Calculated properties

Cu₄SnP₁₀ (R3m) | r2SCAN | rms displacement along one axis at 0 K (Cu) 0.049 Å | rms displacement along one axis at 0 K (Sn) 0.042 Å | rms displacement along one axis at 0 K (P) 0.046 Å
Cu4CrSe4 (I-42m) | r2SCAN | rms displacement along one axis at 0 K (Cu) 0.052 Å | rms displacement along one axis at 0 K (Cr) 0.044 Å | rms displacement along one axis at 0 K (Se) 0.044 Å
Rb₂In₃ (I4/mmm) | r2SCAN | rms displacement along one axis at 0 K (Rb) 0.065 Å | rms displacement along one axis at 0 K (In) 0.052 Å
MgCrN₂ (P6₃/mmc) | r2SCAN | rms displacement along one axis at 0 K (Mg) 0.045 Å | rms displacement along one axis at 0 K (Cr) 0.032 Å | rms displacement along one axis at 0 K (N) 0.047 Å
BaErCuS₃ (Cmcm) | r2SCAN | rms displacement along one axis at 0 K (Ba) 0.041 Å | rms displacement along one axis at 0 K (Er) 0.034 Å | rms displacement along one axis at 0 K (Cu) 0.051 Å | rms displacement along one axis at 0 K (S) 0.050 Å
Ca₂SiO₄ (P2₁/c) | r2SCAN | rms displacement along one axis at 0 K (Ca) 0.047 Å | rms displacement along one axis at 0 K (Si) 0.042 Å | rms displacement along one axis at 0 K (O) 0.058 Å
SrCrO4 (I41/a) | r2SCAN | rms displacement along one axis at 0 K (Sr) 0.043 Å | rms displacement along one axis at 0 K (Cr) 0.040 Å | rms displacement along one axis at 0 K (O) 0.064 Å
orthorhombic TmVO₃ | r2SCAN+U | rms displacement along one axis at 0 K (Tm) 0.031 Å | rms displacement along one axis at 0 K (V) 0.035 Å | rms displacement along one axis at 0 K (O) 0.054 Å
SrMn₂F₆ (C2/m) | r2SCAN+U | rms displacement along one axis at 0 K (Sr) 0.047 Å | rms displacement along one axis at 0 K (Mn) 0.046 Å | rms displacement along one axis at 0 K (F) 0.072 Å
RbNa₂BO₃ (Pmmn) | r2SCAN | rms displacement along one axis at 0 K (Rb) 0.050 Å | rms displacement along one axis at 0 K (Na) 0.062 Å | rms displacement along one axis at 0 K (B) 0.055 Å | rms displacement along one axis at 0 K (O) 0.065 Å
Ba₂ZnBiAs (P2₁/m) | r2SCAN+rVV10 | rms displacement along one axis at 0 K (Ba) 0.043 Å | rms displacement along one axis at 0 K (Zn) 0.051 Å | rms displacement along one axis at 0 K (Bi) 0.039 Å | rms displacement along one axis at 0 K (As) 0.046 Å
ZnS (P3m1) | r2SCAN | rms displacement along one axis at 0 K (Zn) 0.047 Å | rms displacement along one axis at 0 K (S) 0.049 Å
NaBa3TaS6 (R-3c) | r2SCAN+rVV10 | rms displacement along one axis at 0 K (Na) 0.071 Å | rms displacement along one axis at 0 K (Ba) 0.040 Å | rms displacement along one axis at 0 K (Ta) 0.034 Å | rms displacement along one axis at 0 K (S) 0.054 Å
K2CuF4 (Cmce) | r2SCAN | rms displacement along one axis at 0 K (K) 0.062 Å | rms displacement along one axis at 0 K (Cu) 0.042 Å | rms displacement along one axis at 0 K (F) 0.072 Å
BiCdO₃ (R3) | r2SCAN | rms displacement along one axis at 0 K (Bi) 0.030 Å | rms displacement along one axis at 0 K (Cd) 0.039 Å | rms displacement along one axis at 0 K (O) 0.061 Å
VO₂ (I4/m) | r2SCAN+U | rms displacement along one axis at 0 K (V) 0.039 Å | rms displacement along one axis at 0 K (O) 0.053 Å
Ca₂(O₂)F₂ (C2/m) | r2SCAN | rms displacement along one axis at 0 K (Ca) 0.046 Å | rms displacement along one axis at 0 K (O) 0.060 Å | rms displacement along one axis at 0 K (F) 0.061 Å
LiFe₂F₆ (P4₂nm) | r2SCAN+U | rms displacement along one axis at 0 K (Li) 0.090 Å | rms displacement along one axis at 0 K (Fe) 0.042 Å | rms displacement along one axis at 0 K (F) 0.063 Å
Pb₂Bi₂Te₅ (P3̄m1) | r2SCAN+rVV10 | rms displacement along one axis at 0 K (Pb) 0.042 Å | rms displacement along one axis at 0 K (Bi) 0.039 Å | rms displacement along one axis at 0 K (Te) 0.043 Å
dravite (NaMg₃Al₆Si₆O₁₈(BO₃)₃(OH)₄) | r2SCAN | rms displacement along one axis at 0 K (Na) 0.072 Å | rms displacement along one axis at 0 K (Mg) 0.049 Å | rms displacement along one axis at 0 K (Al) 0.043 Å | rms displacement along one axis at 0 K (H) 0.148 Å | rms displacement along one axis at 0 K (Si) 0.039 Å | rms displacement along one axis at 0 K (B) 0.050 Å
InTaO₄ (C2/m) | r2SCAN | rms displacement along one axis at 0 K (In) 0.033 Å | rms displacement along one axis at 0 K (Ta) 0.027 Å | rms displacement along one axis at 0 K (O) 0.058 Å
ZnPtO₃ (R3̄) | r2SCAN | rms displacement along one axis at 0 K (Zn) 0.042 Å | rms displacement along one axis at 0 K (Pt) 0.025 Å | rms displacement along one axis at 0 K (O) 0.052 Å
LaSb₃O₉ (Cmcm) | r2SCAN | rms displacement along one axis at 0 K (La) 0.036 Å | rms displacement along one axis at 0 K (Sb) 0.028 Å | rms displacement along one axis at 0 K (O) 0.055 Å
Lu₂Co(SO₄)₂(TeO₃)₂ (P1̄) | r2SCAN+U | rms displacement along one axis at 0 K (Lu) 0.032 Å | rms displacement along one axis at 0 K (Co) 0.042 Å | rms displacement along one axis at 0 K (Te) 0.035 Å | rms displacement along one axis at 0 K (S) 0.042 Å | rms displacement along one axis at 0 K (O) 0.061 Å
Mg₃Se₂S (Immm) | r2SCAN | rms displacement along one axis at 0 K (Mg) 0.061 Å | rms displacement along one axis at 0 K (Se) 0.042 Å | rms displacement along one axis at 0 K (S) 0.052 Å
Ca₄GeN₄ (P2₁/c) | r2SCAN | rms displacement along one axis at 0 K (Ca) 0.048 Å | rms displacement along one axis at 0 K (Ge) 0.035 Å | rms displacement along one axis at 0 K (N) 0.058 Å
Ca₄AsNSe (I4mm) | r2SCAN | rms displacement along one axis at 0 K (Ca) 0.056 Å | rms displacement along one axis at 0 K (As) 0.045 Å | rms displacement along one axis at 0 K (N) 0.058 Å | rms displacement along one axis at 0 K (Se) 0.047 Å
Pb₂(BO₃)F (P6₃/m) | r2SCAN | rms displacement along one axis at 0 K (Pb) 0.036 Å | rms displacement along one axis at 0 K (B) 0.056 Å | rms displacement along one axis at 0 K (O) 0.064 Å | rms displacement along one axis at 0 K (F) 0.081 Å
MgAlO(PO₄) (P2₁/c) | r2SCAN | rms displacement along one axis at 0 K (Mg) 0.051 Å | rms displacement along one axis at 0 K (Al) 0.044 Å | rms displacement along one axis at 0 K (P) 0.040 Å | rms displacement along one axis at 0 K (O) 0.057 Å
Ca₃MgMnO₆ (R3̄c) | r2SCAN+U | rms displacement along one axis at 0 K (Ca) 0.045 Å | rms displacement along one axis at 0 K (Mg) 0.050 Å | rms displacement along one axis at 0 K (Mn) 0.034 Å | rms displacement along one axis at 0 K (O) 0.056 Å
CoGe2 (I4/mcm) | r2SCAN | rms displacement along one axis at 0 K (Co) 0.044 Å | rms displacement along one axis at 0 K (Ge) 0.041 Å
SrCaMgP₂ (Cmc2₁) | r2SCAN+rVV10 | rms displacement along one axis at 0 K (Sr) 0.046 Å | rms displacement along one axis at 0 K (Ca) 0.051 Å | rms displacement along one axis at 0 K (Mg) 0.057 Å | rms displacement along one axis at 0 K (P) 0.052 Å